compound  space group  system  method  remark  result
tetragonal BaAu2In2  I4/mmm, tetragonal  -  GGA-PBEsol  -  formation energy from the elements -0.56 eV/atom
orthorhombic YLaCu  Cmcm, orthorhombic  -  MACE-MPA-0 (machine-learned potential)  doubtful: it relaxed to a cell whose proportions differ from the given one's by over 8%  lowest ω_opt(Γ) (< 0 if imaginary) 50.90 cm-1
tetragonal PdPtNi2GeSi  P4mm, tetragonal  -2.4% uniaxial strain along [110]  r2SCAN+rVV10  -  density of states within about 0.2 eV of the Fermi energy 0.173 states/eV per atom; strain energy 6.180 meV per atom; uniaxial tensile stress (negative in compression) -6.566 GPa
monoclinic Au2SnSb2  C2/m, monoclinic  -  optPBE-vdW  -  cell volume per atom 25.4 Å³/atom
trigonal Ti2CO  P-3m1, trigonal  -  SCAN+rVV10  doubtful: it includes the strain energy of another functional's geometry  formation energy from the elements -1.89 eV/atom
monoclinic Rb2SeBr4I2  C2/m, monoclinic  -  evGW0@r2SCAN  -  calculated energy gap 2.80 eV
hexagonal BaSnTeO6  P-6c2, hexagonal  -  SevenNet-l3i5 (machine-learned potential)  -  formation energy from the elements -1.79 eV/atom
cubic AlB3N4  P-43m, cubic  -1.5% uniaxial strain along [111]  r²SCAN  -  calculated smallest direct gap 4.044 eV